First-principles data

We ran r2SCAN ΔSCF on r2SCAN+rVV10 geometries on a surface Ta atom (bonded to 14 Ta, and to N of the adsorbate; 2.2 Å below the adsorbate-free surface's top heavy atom) beside adsorbed atomic N on clean Ta(110) (coverage 0.81 per nm²) and found that its Ta 4f7/2 binding energy (referenced to the Fermi level, calibrated to one measured line) is 22.02 eV, its ΔBE(Ta 4f7/2) vs. the substrate peak is 0.46 eV, its Ta 4f7/2 initial-state shift vs. the substrate line is 0.46 eV and its final-state contribution to the Ta 4f7/2 core-level shift relative to the substrate peak is 0.00 eV.